Calculated properties

At the r2SCAN level, Ag1 Co3 Cu4 (Cm) shows an a of 17.32 angstrom, a b lattice parameter of 2.553 angstrom, a cell length c of 4.512 angstrom, a D_calc of 9.229 g cm⁻³, an average nearest-neighbor distance of 2.450 angstrom and a conventional unit-cell parameter β of 103.6 degrees.

At the r2SCAN level, Ge3 Se2 Sn2 Te3 (Imm2) (+3% uniaxial deformation along [001]) shows an a of 4.114 angstrom, a b lattice parameter of 6.050 angstrom, a cell length c of 23.14 angstrom, a D_calc of 5.745 g cm⁻³, an average nearest-neighbor distance of 2.782 angstrom and a shortest Ge nearest-neighbour distance of 2.632 angstrom.

According to HSE06, F8 Na2 U1 (I4/mmm) ((001) biaxial strain, ε = +3.6%) has an a of 5.811 angstrom, a cell length c of 10.35 angstrom, a D_calc of 4.146 g cm⁻³, an average nearest-neighbor distance of 2.174 angstrom, a shortest F nearest-neighbour distance of 2.105 angstrom and a maximum first-shell F–neighbour separation r_max of 2.105 angstrom. Experimentally, unstrained F8 Na2 U1 (I4/mmm) has a = 5.27, c = 11.2 Å (single crystal, X-ray diffraction).

At the r2SCAN level, Ca2 O4 V1 (Pbam) (without spin polarization) shows an a of 5.705 angstrom, a b lattice parameter of 9.299 angstrom, a cell length c of 3.132 angstrom, a D_calc of 3.899 g cm⁻³ and an average nearest-neighbor distance of 2.042 angstrom.

At the PBEsol level, Ag2 Ge1 Sn1 Te4 (Fmm2) shows an a of 8.637 angstrom, a b lattice parameter of 10.18 angstrom, a cell length c of 11.41 angstrom, a D_calc of 6.076 g cm⁻³ and an average nearest-neighbor distance of 2.697 angstrom.

At the r2SCAN level, Al2 Co1 Cu1 Ni1 (P3m1) (at a pressure of 12 GPa) shows an a of 3.833 angstrom, a cell length c of 4.750 angstrom, a D_calc of 6.460 g cm⁻³, an average nearest-neighbor distance of 2.321 angstrom, a shortest Cu nearest-neighbour distance of 2.353 angstrom and a maximum first-shell Cu–neighbour separation r_max of 2.725 angstrom.

According to HSE06+D3, H1 In1 S1 (Pm) (+2% uniaxial deformation along [001]) has an a of 3.869 angstrom, a b lattice parameter of 10.44 angstrom, a cell length c of 3.947 angstrom, a D_calc of 3.579 g cm⁻³, an average nearest-neighbor distance of 1.925 angstrom and a shortest S nearest-neighbour distance of 2.514 angstrom.

At the r2SCAN level, B6 N1 P5 (Pmm2) shows an a of 3.119 angstrom, a b lattice parameter of 9.352 angstrom, a cell length c of 4.382 angstrom, a D_calc of 3.037 g cm⁻³ and an average nearest-neighbor distance of 1.836 angstrom.

At the HSE06 level, CsGaSe2 (Immm) (at 8 GPa) shows an a of 5.835 angstrom, a b lattice parameter of 6.929 angstrom, a cell length c of 10.43 angstrom, a D_calc of 5.681 g cm⁻³, an average nearest-neighbor distance of 2.603 angstrom and an average nearest-neighbor distance at the 4-coordinate Ga site of 2.370 angstrom.

At the r2SCAN level, PbSnSeTe (Pmm2) (+2.4% biaxial strain in the (001) plane) shows an a of 4.519 angstrom, a b lattice parameter of 6.475 angstrom, a cell length c of 8.847 angstrom, a D_calc of 6.832 g cm⁻³, an average nearest-neighbor distance of 3.037 angstrom and a shortest Pb nearest-neighbour distance of 3.035 angstrom.

At the HSE06+D3 level, Au1 Cl1 S2 (C2221) shows an a of 8.213 angstrom, a b lattice parameter of 10.93 angstrom, a D_calc of 4.885 g cm⁻³, an average nearest-neighbor distance of 2.156 angstrom, a shortest Au nearest-neighbour distance of 2.335 angstrom and a maximum first-shell Au–neighbour separation r_max of 2.466 angstrom.

At the HSE06 level, Ca1 Mg1 O10 Ti4 (Amm2) (+0.5% uniaxial deformation along [001]) shows an a of 11.42 angstrom, a b lattice parameter of 3.717 angstrom, a cell length c of 10.53 angstrom, a D_calc of 3.092 g cm⁻³, an average nearest-neighbor distance of 1.833 angstrom and a shortest O nearest-neighbour distance of 1.652 angstrom.

At the r2SCAN level, Al1 Nb2 Ru4 Ti1 (R-3m) (R-3m configuration, 100% heteroatomic pairs) shows an a of 4.369 angstrom, a cell length c of 21.52 angstrom, a D_calc of 9.315 g cm⁻³ and an average nearest-neighbor distance of 2.668 angstrom.

According to rVV10, Ga2Sb4N3P3 (P3m1) has an a of 3.721 angstrom, a cell length c of 21.27 angstrom, a D_calc of 4.959 g cm⁻³ and an average nearest-neighbor distance of 2.348 angstrom.

At the r2SCAN level, Ga2 N7 Sc3 Y2 (R3m) (at a pressure of 6 GPa) shows an a of 3.206 angstrom, a cell length c of 53.93 angstrom, a D_calc of 5.708 g cm⁻³, an average nearest-neighbor distance of 2.230 angstrom, a shortest Y nearest-neighbour distance of 2.329 angstrom and a maximum first-shell Y–neighbour separation r_max of 2.354 angstrom.

At the PBEsol level, Co1 Mn2 Pd3 Pt2 (Amm2) (at a pressure of 5 GPa) shows an a of 3.768 angstrom, a b lattice parameter of 7.646 angstrom, a cell length c of 7.515 angstrom, a D_calc of 13.47 g cm⁻³, an average nearest-neighbor distance of 2.619 angstrom and a shortest Pd nearest-neighbour distance of 2.599 angstrom.